Simulation summary

Task: estimate the r²SCAN ΔSCF result for a C–Sr defect pair (CO–SrHf) in monoclinic hafnia (P21/c, no. 14) (charge +2, on the O site with 3 Hf at 2.04 to 2.14 Å, atom: C with 2 O at 1.30 to 1.35 Å and 2 Hf at 2.38 to 2.58 Å, part of the defect) (remark: such values missed their lab check).
Answer: initial-state C 1s binding-energy shift with respect to the C interstitial with charge +4 -3.15 eV

Q: What does ωB97X-D3(BJ) give for the transition state for the gas-phase protolysis reaction Ni(CH2CHCH2)2 + CH3SH → Ni(CH2CHCH2)(CH3S) + CH3CHCH2 (via the spin-singlet route)?
A: The interatomic distance R(Ni-C) of the cleaving bond is 2.06 Å, the Mayer bond order (MBO) of the Ni–C bond being broken is 0.75, the interatomic distance R(H-S) of the cleaving bond is 1.58 Å, the Mayer bond order (MBO) of the H–S bond being broken is 0.53, the bond-forming Ni···S distance is 2.19 Å and the Mayer bond index for the forming Ni-S bond is 0.69.

Q: What does B2GP-PLYP-D3(BJ)//ωB97X-D3(BJ) give for the gas-phase ion-pair formation e⁻ + SnH2(NMe2)2 → SnH2(NMe2)⁻ + NMe2⁺ (rearranged) + e⁻ (remark: not checked against measurements)?
A: The thermochemical threshold Eth(0 K) is 6.39 eV.

Q: What does rev-vdW-DF2 give for an ordered monolayer of the alcohol C12H26O (R-OH → RO* + ½ H2, R = dodecyl) on clean tantalum (110) surface (grafting density 5.21 molecules/nm², 2 per simulation cell) (remark: this kind of calculation missed its lab check; such tilts were far too large)?
A: The average chain tilt angle with respect to the surface normal is 24 deg.

Task: estimate the rev-vdW-DF2 with spin-orbit coupling result for a 4-layer stack of GaSe in AbbA CaaC AccA CbbC stacking (sites lettered from the bottom, anions in capitals) (remark: not checked against measurements).
Answer: layer 1 character of the conduction-band minimum (bottom layer = 1) 21 %, layer 2 character of the conduction-band minimum (bottom layer = 1) 29 %, layer 3 character of the conduction-band minimum (bottom layer = 1) 29 % and layer 4 character of the conduction-band minimum (bottom layer = 1) 21 %

Task: estimate the rev-vdW-DF2 result for H loss from adsorbed CH3CH(CH3)OH to give CH3CH(CH3)O* and H* on Rh(111) after preadsorption of 1.9 C5H5 per nm² (lateral cell area: 1.57 nm²) (remark: this method missed its lab check on clean surfaces' barriers; any barrier to entering the layer is left out).
Answer: Ea,app (from the gas-phase reactant) -0.11 eV

Q: What does ωB97M-V//r²SCAN+rVV10 give for the reaction Sn(acnac)3* + F* → Sn vacancy + SnF(acnac)3(g) (acnac = 4-iminopent-2-en-2-olate) at a top Sn atom (originally bonded to 6 F) on SnF4(001) (A = 1.65 nm² per surface cell) (remark: not checked against measurements; a state may be metastable)?
A: The etch product desorption energy is 5.17 eV.

Q: What does optB88-vdW//rev-vdW-DF2 give for the reaction Ti(N(CH3)2)4* → Ti(CH3NCH2)(N(CH3)2)3* + H* on Si-terminated C54-TiSi2(111) precovered with 3.9 N(CH3)2 per nm² (lateral cell area: 1.82 nm²) (remark: the same calculation in rev-vdW-DF2 missed its lab check on clean surfaces' barriers; the search may have missed a lower arrangement of the layer)?
A: The activation barrier relative to the adsorbed reactant is 1.58 eV and the Ea,app (from the gas-phase reactant) is 0.72 eV.

Q: What does B2GP-PLYP-D3(BJ)//ωB97X-D3(BJ) give for the gas-phase ion-pair formation e⁻ + Te(NHMe)(NEtMe) → Te(NEtMe)⁻ + NHMe⁺ (rearranged) + e⁻ (remark: not checked against measurements)?
A: The thermochemical threshold Eth(0 K) is 6.33 eV.

Task: estimate the HSE06-D3(BJ)//r²SCAN+rVV10 result for the reaction O-H* + AlMe3 → O-AlMe2* + CH4 (first ligand exchange) on hydroxylated hexagonal La2O3(0001), with 10.0 OH per nm² (1.20 nm² cell) (remark: r2SCAN+rVV10 missed its lab check on barriers; other bonds change too).
Answer: Ea,rev (from adsorbed products) 1.87 eV

Task: estimate the HSE06 ΔSCF on r²SCAN+rVV10 geometries result for a Cl atom (bonded to Cl) of intact adsorbed Cl2 on clean β-Si3N4(0001) slab (adsorbed at an areal density of 0.67/nm²) (remark: not checked against measurements; the surface is metastable, as it has a lower form; at best metastable, as a reacted form is lower; less sure, as electrons probably drifted into a level that the hole pulls down).
Answer: Cl 2p3/2 binding energy shift relative to Cl bonded to Cl in gas-phase Cl2 -3.43 eV

Task: estimate the LAK on r²SCAN geometries result for an O atom (bonded to 1 Ga and 2 Zn; 2.77 Å from the defect) at interstitial H (charge -1; as a hydroxyl; nearest metals Ga at 2.5 Å, Zn at 2.6 Å, Ga at 2.7 Å, Zn at 2.7 Å and Zn at 2.7 Å) in amorphous oxide of Ga and Zn in the atomic ratio 1:2 (remark: such values missed their lab check; a learned potential made the glass; metals trap two of the electrons, and in HSE06 such forms are almost never as stable as charge +1).
Answer: ¹⁷O quadrupolar coupling constant C_Q 3.74 MHz

Task: estimate the r²SCAN+rVV10//rev-vdW-DF2 result for cleavage of SiH2I2* into SiH2I* + I* on a CoSi2(111) slab terminated by Si and pre-covered by 6.3 CH2CHCH2 per nm² (lateral cell area: 1.12 nm²) (remark: the same calculation in rev-vdW-DF2 missed its lab check on clean surfaces' barriers; the surface itself rearranges; the search may have missed a lower arrangement of the layer; a lower path may have been missed; no saddle, and the path may rise further).
Answer: energy barrier of the proposed pathway from the adsorbed reactant 2.28 eV and maximum energy along the proposed reaction path, relative to the gas-phase reactant 1.78 eV

Task: estimate the PBEsol on HSE06 geometries result for a Hf–Si defect pair (HfAl–SiAl) in AlN (aluminum nitride) (charge +1, spin 1/2, about C1 symmetry, nucleus: Al with 4 N at 1.86 to 1.94 Å, 2.94 Å from the atom with the most spin) (remark: sensitive to the k-mesh).
Answer: ²⁷Al nuclear quadrupole coupling constant (NQCC) 5.98 MHz and N↑ − N↓ in the atom's Voronoi cell 0.057 electrons

Q: What does r²SCAN molecular dynamics give for one impact of a neutral 25 eV H atom on (100) surface of silicon, initially bare with p(2×2) buckled dimers, after addition of 10.2 chlorine atoms per square nanometer (normal incidence at 0 K, aimed 0.1 Å off the highest Si, the path missing an Cl 1.0 Å above the top by 1.85 Å and a top-level Si by 0.10 Å, z measured downward from the host's highest atom, negative above it) (remark: the pseudopotentials make the closest collision's repulsion too low; one trajectory, not a mean)?
A: The ΔPE at 0.1 fs is -0.03 eV, the ΔPE at 1 fs is 0.04 eV, the ΔPE at 2 fs is 0.35 eV, the ΔPE at 2.9 fs is 1.07 eV, the ΔPE at 3.9 fs is 10.42 eV and the ΔPE at 4.6 fs is 23.39 eV.

Task: estimate the transition-state theory on PBEsol with r²SCAN+rVV10's prefactor result for a single Na adatom on clean InP(110) (remark: the same calculation in r2SCAN+rVV10 missed its lab check on barriers).
Answer: hop frequency per pathway in the second easiest direction at 25 °C 330 s⁻¹, hop frequency per pathway in the second easiest direction at 100 °C 34000 s⁻¹, hop frequency per pathway in the second easiest direction at 250 °C 6.6e+06 s⁻¹ and hop frequency per pathway in the second easiest direction at 400 °C 1.2e+08 s⁻¹